## GaN in P63mc, Y on Ga's site at the threading screw (c-type) dislocation, Burgers vector [0001], line along [0001], lowest core structure found, one defect per 10.4 Å of line
DFT (r2SCAN) results
nearest-neighbor distance of Y at the dislocation core, charge state 0: 2.23 Å
net atomic charge of Y at the dislocation core from Löwdin population analysis, charge state 0: 1.14 e
distance from the dislocation core center to the most stable site, q = 0: 2.5 Å
Voronoi excess volume, before segregation, of its most favourable core site at charge 0: 2.4 %